Calculated properties

As measured, Rh2Gd (Fd-3m) has a = 7.525 Å (MgCu2 type). BEEF-vdW gives cubic Laves phase Rh<sub>2</sub>Gd a unit-cell edge length a of 7.623 Å.
r2SCAN predicts that trigonal Zn<sub>2</sub>CaN<sub>2</sub> (P-3m1, no. 164) has a cohesive energy E<sub>coh</sub> of 3.46 eV atom⁻¹.